Pt2RhCu5 in I4/mmm / HSE / formation energy: -0.08 eV per atom
antifluorite Mg₂C / PET-OMat-S (machine-learned potential) / formation energy: 0.22 eV per atom
CaAuCuSi2 in I-4m2 / LDA / formation energy: -0.53 eV per atom
lead magnesium tin sulfide (PbMgSnS₃) in P3m1, trigonal / HSE (remark: doubtful: it includes the strain energy of another functional's geometry) / formation energy: -0.75 eV per atom
calcium lanthanum tin oxide (CaLa₂SnO₆) in R3, rhombohedral / r²SCAN / formation energy: -3.09 eV per atom
intermetallic ZrTa₂W₃ in P2/m, monoclinic / HSE / formation energy: 0.09 eV per atom
intermetallic Sc₃CoNiZn in I4/mmm, tetragonal / GGA-PBEsol / formation energy: -0.41 eV per atom
HfTiCN in I4₁md, tetragonal / HSE / formation energy: -1.43 eV per atom
ScTiNO₂ in I2₁2₁2₁, orthorhombic / r²SCAN+rVV10 / formation energy: -2.92 eV per atom
barium strontium silicide (BaSrSi) in F-43m, cubic / r²SCAN / formation energy: -0.42 eV per atom
Mg2HgZnTeS3 in Cm / r²SCAN / formation energy: -1.00 eV per atom
tungsten nitride (W₂N) in Pmmn, orthorhombic / r²SCAN / formation energy: -0.20 eV per atom [experimental value: W2N (Fm-3m): formation enthalpy = -17.2 kcal/mol (298 K)]
Na₂SrSiO₄ in I-42m, tetragonal / HSE / formation energy: -2.51 eV per atom
Ga5In2As4Sb3 in R3m / LDA (remark: doubtful: it includes the strain energy of another functional's geometry) / formation energy: -0.15 eV per atom
silver silicide (Ag₃Si₂) in R-3m, rhombohedral / AM05 / formation energy: 0.16 eV per atom
niobium nickel silicide (NbNi₆Si) in P-6m2, hexagonal / vdW-DF-cx (remark: doubtful: it includes the strain energy of another functional's geometry) / formation energy: -0.32 eV per atom
cadmium telluride (CdTe) in P4₂/mnm, tetragonal / r²SCAN / formation energy: -0.52 eV per atom [experimental value: CdTe (ZnS type, F-43m): formation enthalpy = -24.33 kcal/mol (298 K)]
Sn₄AsI₃Br₂ in C2/m, monoclinic / PET-OMat-S (machine-learned potential) / formation energy: -0.56 eV per atom
ordered Sc₀.₅In₀.₅N in C2/m, monoclinic / r²SCAN / formation energy: -1.04 eV per atom
strontium rhodium arsenide (SrRh₂As₂) in I4/mmm, tetragonal / HSE / formation energy: -0.96 eV per atom
Hg4BeSe4Te in Imm2 / MACE-MPA-0 (machine-learned potential) / formation energy: -0.24 eV per atom
Be2Mg2Se3S in Cm / PET-MAD-S 1.6+D3(BJ) (machine-learned potential) / formation energy: -1.21 eV per atom
TaMoCN in Pmm2, orthorhombic / HSE (remark: doubtful: it includes the strain energy of another functional's geometry) / formation energy: -0.72 eV per atom
VMoSiGe₃ in Cm, monoclinic / LDA (remark: doubtful: it includes the strain energy of another functional's geometry) / formation energy: -0.27 eV per atom
La5TiIn2N2 in I4/mmm / r²SCAN / formation energy: -0.95 eV per atom
cadmium mercury zinc selenide (CdHgZnSe₃) in Cm, monoclinic / HSE / formation energy: -0.63 eV per atom
CaMgGe in P4/nmm / PET-OMat-S (machine-learned potential) / formation energy: -0.54 eV per atom
LiAlS2 in P3m1 / r²SCAN / formation energy: -1.39 eV per atom
Ga₂B₂N₂SbAs in Cm, monoclinic / optB88-vdW (remark: doubtful: it includes the strain energy of another functional's geometry) / formation energy: -0.06 eV per atom
Na4LiInO4 in C2 / GAM (remark: doubtful: it includes the strain energy of another functional's geometry) / formation energy: -1.17 eV per atom
HfZrSiP in R3m, rhombohedral / MS-B86bl / formation energy: -0.87 eV per atom
strontium germanide (SrGe₂) in I4₁/amd, tetragonal / SevenNet-0 (machine-learned potential) / formation energy: -0.50 eV per atom